[r2SCAN+rVV10] Ni5PPt6 in No. 71 (remark: doubtful: it includes the strain energy of another functional's geometry): E_form = -0.13 eV/atom
[HISS] ScI3 in R-3, sheet, 3 layers: E_vac − E_CBM = 3.56 eV
[HSE] K2TiO3 in Cmcm, V substituting for Ti, 1 in 6: ΔE_sub = 1.56 eV
[GGA-PBEsol] GaAl2B2N5 in Imm2: wavenumber of the lowest-lying optical phonon at the Brillouin zone centre (negative if imaginary) = 180.2 cm⁻¹
[revM06] Ag2CdS4Sn in No. 31, Si on the Sn site (SiSn), 1 in 4: calculated largest gap near EF = 3.118 eV, calculated HOMO-LUMO gap = 3.118 eV
[GGA-PBEsol] Mo2Pt2Ru2TaW in No. 65: V/N = 14.9 Å³ per atom
[r²SCAN] BaZrO3 in I4/mcm, Y substituting for Zr, 1 in 8: unit-cell parameter a = 5.973 Å, lattice constant c = 8.478 Å, average distance from the dopant site to its 6 nearest neighbors = 2.214 Å, per-atom volume change ΔV/V0 = 1.739 %
[GGA-PBEsol] Ti4Nb4Si5Ge3 in Pm, neutral Nb vacancy (next to 2 Ge, 2 Nb, 6 Si and 2 Ti), 32-atom cell: near-Fermi-level density of states (DOS, window half-width ≈ 0.4 eV) = 0.622 states/eV per atom
[BEEF-vdW] Ag5La4Sr, (110)-oriented film, about 8 Å thick: near-Fermi-level density of states (DOS, window half-width ≈ 0.2 eV) = 1.197 states/eV per atom
[r²SCAN] wurtzite cadmium oxide in No. 186, (11-20) facet, 14.5 Å film: E_vac − E_CBM = 5.31 eV
[r²SCAN] L12 AgPt3 in No. 221, Pb on the Ag site (PbAg), 1 in 8: ΔE_sub = -0.02 eV
[HISS] TaSiP in P4/nmm, (100) surface, 5.1 Å film (remark: doubtful: it includes the strain energy of another functional's geometry): surface energy σ = 2.55 J/m2